First-principles data

When the (110) surface plane of TiW₆ (C2/m) (8.6 Å film) is calculated with LDA (remark: doubtful: it includes the strain energy of another functional's geometry), the surface energy σ is 4.09 J/m^2.

When the (11-20) surface plane of PbSnSSe (R3m) (4.2 Å film) is calculated with PBEsol, the surface energy σ is 0.23 J/m^2.

We ran r2SCAN+SOC on the (11-20) surface of ScTaC2 (R-3m) (7.9 Å film) (remark: doubtful: it includes the strain energy of another functional's geometry) and found that its surface energy σ is 3.40 J/m^2.

We ran PBE on the (010) surface of Zn3SSeTe (Cm) (6.1 Å film) and found that its surface energy σ is 0.30 J/m^2.